Computed values

At the one-shot HSE06 on r2SCAN+rVV10 orbitals and geometries level, a substrate-free HfO2 film with a thickness of 2 cation layers, cut parallel to the (001) plane of the polar Pca21 crystal (polar axis [001], H2O-covered surfaces (2 H2O/26 Å² each)) (remark: not checked against measurements; it may have no barrier to the lower form; sensitive to the arrangement of H; only metastable; the k-mesh can miss a band edge) shows a surface ionization energy at the positive end of the polarization of 6.13 eV, an ionization potential (IP) of the negative polar face of 6.52 eV, an electron affinity (positive polarization face) of 0.71 eV, an electron affinity (negative polarization face) of 1.10 eV and a computed bandgap (counting any surface states) of 5.43 eV.
According to B2GP-PLYP-D3(BJ)//ωB97X-D3(BJ), the gas-phase dissociative electron attachment e⁻ + PH(NEt2)2 → PH(NEt2) + NEt2⁻ (remark: not checked against measurements) has a 0 K thermochemical threshold energy of 2.09 eV.
At the HSE level, a Ca-on-Be substitution in wurtzite beryllia shows a highest stable defect charge state of 1 e and a lowest stable defect charge state of -2 e.
At the GGA-PBEsol level, diffusion of interstitial Ag in anatase titania in I41/amd (path: the lowest for long-range travel, charge +2) (remark: the supercell may bias an open shell's anisotropy; not checked against measurements) shows a strain derivative of the migration barrier for biaxial strain in the (001) plane (tensile positive) of 31 meV/%, a (∂E_m/∂ε)_min over orientations, uniaxial stress along [100], tension positive of -85 meV/% and a largest (most positive) strain coefficient of the migration energy among orientations, under uniaxial tension along [100] of 111 meV/%.
At the TASK on r2SCAN geometries level, ZnO (P63mc) with Nb on 1.39% of the Zn sites (5.9×10²⁰ cm⁻³) (periodic array of neutral dopants, at the undoped r2SCAN lattice, site symmetry m, no spin-orbit coupling) (remark: not checked against measurements; another form is close in energy, and other methods may prefer it) shows an energy shift of the top of the valence band on doping, with the cores of the host atoms lined up of -0.015 eV, a spectral weight P_Km(k) of the valence band edge state of 93 %, a percentage contribution of niobium to the valence band maximum (VBM) of 0.0 %, a VBM spin splitting (minority − majority) of 0.001 eV, a change in CBM energy due to doping, with the host atom cores as reference of -0.048 eV and a band-unfolding weight of the CBM state of 98 %.
According to DD-r2SCAN, a Hf-on-Ga substitution in CuAu-I ordered In0.5Ga0.5As in P-4m2 (atomically ordered alloy, global-minimum geometry for each charge state q) (remark: not checked against measurements) has an Ω_rel for q = +1 with E_F at the valence-band maximum of 13.1 Å3, a relaxation volume ΔV_rel of the +1 charge state, Fermi energy at the conduction band edge of 29.1 Å3, a dΔE_f/dε for (001) in-plane biaxial strain (positive in tension), q = +1, ε_F = 0 at the VBM of -109 meV/% and a dE_f/dε under uniaxial stress ∥ [100] (tetragonal setting, tensile ε > 0, charge state +1, E_F = E_VBM) of -54 meV/%.
At the ωB97M-V/SMD//B3LYP-D4 with 12 explicit outer waters level, aqueous-phase [Ag(NO3)2(H2O)2]− (roughly seesaw, singlet, ligand bound by 2 O; ligand, in any protonation state: nitrate) shows a combined IAO charge of all outer-sphere H2O molecules of -0.20 e.
At the B3LYP-D4/C-PCM level, the 2nd intermediate of water, aided by H3PO4, cleaving the Si–N bond of SiF3–N(CH3)SiH3 (cluster model, SiCN) in aqueous solution (3 further explicit waters, etchant at 1 mol/L, associative path; at this point: adduct) shows a length of the Si–N bond to the leaving group of 1.935 Å, a d(Si–O) of the new bond of 1.662 Å and a new bond–leaving group bond angle of 86 degrees.
At the GGA-PBEsol level, F grain-boundary diffusion in the Σ = 11 (113)[1-10] symmetric tilt GB of FCC Rh (remark: the same calculation in r2SCAN missed its lab check) shows an activation energy for diffusion along [1-10] (including any defect formation energy) of 1.60 eV, an activation energy for diffusion along [33-2] (including any defect formation energy) of 2.27 eV, a minimum activation energy over directions, referenced to bulk diffusion of -0.87 eV and a lowest grain-boundary diffusion activation energy relative to bulk, including the segregation energy of -1.66 eV.
According to DD-PBE0 on HSE06 geometries, a vacancy on the Al sublattice complexed with a Hf-on-Al substitution in alpha-aluminium oxide in R-3c (charge -3, spin 1/2, about C1 symmetry, nucleus: Al with 6 O at 1.83 to 1.99 Å, 2.92 Å from the atom with the most spin) has a quadrupole coupling constant C_Q(²⁷Al) of 2.48 MHz and an integrated spin magnetization in the atom's Voronoi volume of 0.008 electrons.
According to optB86b-vdW on r2SCAN geometries, Ni diffusion by exchange with a vacancy in niobium mononitride in P-6m2 (Nb sublattice, paired with V_Nb, rich limits at the elemental references or the onset of spontaneous vacancy formation, other compounds not considered) (remark: the same calculation in r2SCAN missed its lab check; diffusion in real samples may be far faster) has a Q with thermal equilibrium vacancies (Nb-rich limit) of 5.93 eV and a Q with thermal equilibrium vacancies (N-rich limit) of 3.26 eV.
According to DLPNO-CCSD(T)/CBS//B3LYP-D4 plus ωB97M-V/SMD solvation, acid hydrolysis of the Si–O bond in the SiO2 cluster model SiF3-OSiH3 by aqueous H3O⁺ (with 4 extra explicit water molecules and 1 M etchant, via an associative route) (remark: this method missed its lab check; the change with temperature is unreliable; probably too high, as the hydronium must stay beside the bond) has a log10 of the per-bond transition state theory rate in s⁻¹ at 80 °C in 1 M etchant of 1.4 and a log10 of the per-bond transition state theory rate in s⁻¹ at 160 °C in 1 M etchant of 1.8.
According to r2SCAN+rVV10//rev-vdW-DF2, the reaction 2 Ni(iPr-dad)2(g) + 3 Al(CH3)3(g) → Ni2Al3(s) + 11 CH3CCH(g) + 8 HCN(g) + 39/2 H2(g) (iPr-dad: 1,4-diisopropyl-1,4-diazabutadiene) (remark: this method missed its lab check, putting depositions too far uphill) has a reaction energy without zero-point or thermal corrections of 41.63 eV, a reaction free energy ΔG(T = 200 °C, p_i = 1 bar for each gas) of 13.46 eV, a reaction free energy ΔG(T = 300 °C, p_i = 1 bar for each gas) of 8.67 eV and a reaction free energy ΔG(T = 400 °C, p_i = 1 bar for each gas) of 3.86 eV.
According to ωB97X-D3(BJ), an intermediate in the gas-phase ligand-exchange reaction CoCl2 + AlI3 → CoClI + AlClI2 (quartet, with both the old and the new bonds) has a scissile Co–Cl bond distance of 2.45 Å, a Mayer bond order of the Co–Cl bond broken in the reaction of 0.42, a scissile Al–I bond distance of 2.55 Å, a Mayer bond order of the Al–I bond broken in the reaction of 0.82, a distance between the Co and I atoms that become bonded in the reaction of 2.69 Å and a Co–I Mayer BO (bond made in the reaction) of 0.55.
At the B3LYP-D4/C-PCM level, the second transition state in the aqueous oxidation of the Si-Si bond of Si(OH)3-Si(GeH3)3 (a cluster model of SiGe) by H2O2 (3 further explicit waters, etchant at 1 mol/L, multistep oxidation; at this point: Si-O forms, Si-Si breaks, O-O breaks and 2 H transfers) shows a r(Si–Si_leaving) of 2.451 Å and an unsigned wavenumber of the imaginary mode of 429 cm^-1.
According to rev-vdW-DF2//r2SCAN+rVV10, the reaction F(g) → F(surface) on tungsten (110) surface with a half-monolayer (2×1) oxygen overlayer in threefold hollow sites, after adsorption of 7.1 fluorine atoms per square nanometer (1.13 nm^2 surface supercell) (remark: r2SCAN+rVV10 missed its lab check; a rebuilt layer, which a real surface needn't reach) has an average reaction energy from zero to this coverage of -4.81 eV.
At the r²SCAN level, yttrium(III) oxide in Ia-3 (bixbyite (Ia-3), pulled along [100], other stress components allowed to relax) shows a true stress at 15% tensile strain of 27.7 GPa and a true stress at 17.5% tensile strain of 32.6 GPa.
At the r2SCAN+rVV10 level, a tetragonal-phase (P4mm) PbTiO3 (001) capacitor with a SrO-ended SrRuO3(001) lower electrode and a SrO-ended SrMoO3(001) upper electrode, shorted (17 cation planes thick, ending in TiO2, cubic perovskite SrRuO3 and cubic perovskite SrMoO3 strained to fit the film, abrupt single-domain model, polarized away from the top interface) (remark: not checked against measurements; carriers spilled into the film in r2SCAN+rVV10, so barriers and fields reflect a pinned band edge, not the interface) shows a ratio of the out-of-plane polarization in the middle of the film to that of the bulk of 78 %.
According to r2SCAN+rVV10//rev-vdW-DF2, the reaction Ru(C2H5)Cp(CO)2* + O* → Ru(CH3CH)Cp(CO)2* + OH* on Ru(0001) precovered with 7.5 O per nm² (1.59 nm² cell) (remark: the same calculation in rev-vdW-DF2 missed its lab check on clean surfaces' barriers; an adsorbed state may be short-lived) has an E_act vs. separately adsorbed reactants of 1.47 eV.
At the binary-encounter-Bethe (BEB) theory on G0W0 levels//ωB97X-D3(BJ) level, gaseous SnH3(NHMe) (name: trihydrido(methylamido)tin) (remark: not checked against measurements) shows an electron-impact ionisation rate coefficient for Maxwellian electrons at kT = 2 eV of 3.4e-16 m³/s, an electron-impact ionisation rate coefficient for Maxwellian electrons at kT = 3 eV of 2.7e-15 m³/s, an electron-impact ionisation rate coefficient for Maxwellian electrons at kT = 5 eV of 1.7e-14 m³/s and an electron-impact ionisation rate coefficient for Maxwellian electrons at kT = 10 eV of 8.3e-14 m³/s.
At the binary-encounter-Bethe (BEB) theory on G0W0 levels//ωB97X-D3(BJ) level, gaseous NbOCl (name: chlorooxoniobium) (remark: not checked against measurements) shows a 50 eV total electron ionisation (EI) cross-section of 10.2 Å², a 70 eV total electron ionisation (EI) cross-section of 10.6 Å², a 100 eV total electron ionisation (EI) cross-section of 10.3 Å², a 200 eV total electron ionisation (EI) cross-section of 8.17 Å², a 500 eV total electron ionisation (EI) cross-section of 4.81 Å² and a 1000 eV total electron ionisation (EI) cross-section of 2.92 Å².
At the r2SCAN on HSE06 geometries level, a Tc-on-Ge substitution in rutile germanium oxide (charge -1, spin 1, about D2h symmetry, nucleus: O with 3 Ge at 1.87 to 1.92 Å, 3.94 Å from the atom with the most spin, mean of 8 alike) shows a ¹⁷O nuclear quadrupole coupling e²Qq/h of 7.78 MHz and an integrated spin magnetization in the atom's Voronoi volume of 0.002 electrons.
According to ωB97M-V//ωB97X-D3(BJ), the gas-phase ion-pair formation e⁻ + Ti(tBu)(OMe)3 → Ti(OMe)3⁻ + tBu⁺ + e⁻ (remark: not checked against measurements) has a 0 K thermochemical threshold energy of 8.52 eV.
At the r2SCAN on r2SCAN+rVV10 geometries level, a surface O atom (bonded to 2 Si, and to Sn of the adsorbate; 0.7 Å below the adsorbate-free surface's top heavy atom) beside intact adsorbed Sn(NMe2)4 on surface of dried amorphous SiO2, with exposed Si atoms under strain and 1.4 free OH per square nanometre (adsorption density 0.69 nm⁻²) (remark: one small patch, and a learned potential made the glass; the surface is metastable, as it has a lower form) shows a ground-state q_Bader(O) of -1.50 e and a Bader charge of O with the core hole (hole charge included) of -0.91 e.
At the HSE06 + transition-state theory with r2SCAN prefactors level, interstitial H in amorphous In-Ga-Zn oxide (In:Ga:Zn = 2:2:1) (mean over samples) (remark: a learned potential made the glass; the activation energy is too high, to judge by measurements) shows a log10 of the defect diffusion coefficient in cm²/s for charge state +1 at 100 °C of -17.5, a log10 of the defect diffusion coefficient in cm²/s for charge state +1 at 200 °C of -14.1, a log10 of the defect diffusion coefficient in cm²/s for charge state +1 at 300 °C of -11.9 and a log10 of the defect diffusion coefficient in cm²/s for charge state +1 at 400 °C of -10.4.
At the r2SCAN+rVV10 level, RuCp2 adsorbed on bare Ag(111) (coverage 0.87 per nm², intact) shows an E_def,surf of 0.01 eV, an E(adsorbate in adsorbed geometry) − E(relaxed free adsorbate) of 0.00 eV, an interaction energy of the deformed adsorbate and surface of -0.76 eV and a nonlocal dispersion contribution to the adsorption energy of -0.50 eV.
At the HSE level, a vacancy on the La sublattice complexed with a N-on-O substitution in hexagonal lanthanum(III) oxide (charge -3, spin 1/2, on the O site with 6 La at a mean 2.73 Å, about C1 symmetry, nucleus: N with 5 La at 2.42 to 2.77 Å, part of the defect and with the most spin) shows an a_iso(¹⁴N) of 16.5 MHz, a ¹⁴N anisotropic hyperfine constant b (A∥ = a + 2b) of 37.0 MHz, a ¹⁴N quadrupole coupling constant e²qQ/h of 5.73 MHz, an EFG asymmetry parameter η of 0.05, an integrated spin magnetization in the atom's Voronoi volume of 0.897 electrons and a N_s↑ − N_s↓ in the atom's PAW sphere of 0.017 electrons.
According to r2SCAN ΔSCF, a Ga atom (neighbours O at 1.95, 1.98, 1.99, 1.99 and 2.01 Å; H at 1.75 Å; nearest metal In at 2.97 Å; 1.75 Å from the defect) at an O vacancy holding one H (charge -1; as H on metal; the missing O was bonded to 2 In and 1 Ga; nearest metals Ga at 1.5 Å, In at 2.0 Å, In at 2.6 Å, In at 3.2 Å and Ga at 3.2 Å) in non-crystalline In-Ga oxide of metal composition In:Ga = 2:1 (remark: not checked against measurements; a learned potential made the glass; it may ionize in a larger cell; metals trap two of the electrons, and in HSE06 such forms are almost never as stable as charge +1; without the cell's charged background, about 0.2 eV higher per unit of positive charge) has a Ga 2p core-level binding energy shift relative to the Ga average in the defect-free film of -0.46 eV.
According to harmonic transition-state theory on optB88-vdW//rev-vdW-DF2, the reaction MoH2(EtCp)2* → MoH2(EtCp)* + (EtCp)* on Mo(110) precovered with 9.1 H per nm² (cell cross-section 1.75 nm^2) (remark: the same calculation in rev-vdW-DF2 missed its lab check on clean surfaces' barriers; an adsorbate's ring lies on the surface, and has nearly left its metal; only an estimate, as no saddle converged; may be too fast, as any rise to the separated fragments isn't counted) has a log10 k_fwd (s⁻¹) at 200 °C of 7.7, a log10 k_fwd (s⁻¹) at 300 °C of 8.6 and a log10 k_fwd (s⁻¹) at 400 °C of 9.3.
At the HSE06-D3(BJ)//r2SCAN+rVV10 level, the reaction Hf* + 4 F* + 2 H2O(g) → Hf vacancy + HfF2(OH)2(g) + 2 HF(g) at a top Hf atom (originally bonded to 6 F) on HfF4 surface with (100) orientation (1.52 nm^2 surface supercell) (remark: r2SCAN+rVV10 missed its lab check on which materials etch) shows an overall energy of reaction per atom etched of 4.18 eV.
According to PBEsol ΔSCF on r2SCAN+rVV10 geometries, a C atom (in C6H14N; bonded to 3 H and C; one of 4 alike) of the adsorbed product of the step SiH3(NiPr2) → SiH3* + NiPr2* on clean TiN(100) (adsorption density 0.86 nm⁻²) (remark: its lab check passed, but had no case like this; the product may have lower forms; the hole is probably overscreened in this small cell) has a C 1s BE (vs. E_F, one-point calibration to experiment) of 285.20 eV.
According to DD-r2SCAN, a Se-on-P substitution complexed with a Cd-on-In substitution in zinc-blende indium(III) phosphide in F-43m (ground-state structure at each charge state q) has a P_min (q = 0), lowest principal value of the elastic dipole tensor P_ij (P > 0 for expansion) of 2.5 eV, an intermediate eigenvalue of the elastic dipole tensor in charge state 0 (positive for lattice expansion) of 3.1 eV and a largest principal value of the elastic dipole tensor in charge state 0 (positive for lattice expansion) of 3.1 eV.